Computed values

compound	system	method	remark	Bader atomic charge of Sn [e]	total net charge on the ligands (Bader) [e]	outward shift of the Sn atom [Å]	shortest bond length between the Sn atom and the surface [Å]	CN of Sn to the surface (remaining bonds, excluding ligands)
bare rutile SnO2(110)	top Sn atom (originally bonded to 5 O) carrying 3 HCOO (the surface has 3 H on its O atoms), 1.29 nm² cell	r2SCAN+rVV10	a state may be metastable; sensitive to the slab's thickness	2.59	-1.98	1.18	2.12	4